r2SCAN+rVV10 on rescaled rev-vdW-DF2 geometries run on Mg in place of one Si atom in the top plane of the Si/Ti-terminated Ti5Si3(0001) surface, Mg relaxes off the site (remark: the same calculation in rev-vdW-DF2 missed its lab check on pure metals; the slab may have a lower magnetic state; not fully relaxed) finished: substitution energy of Mg for Si relative to bulk Mg and bulk Si = 2.02 eV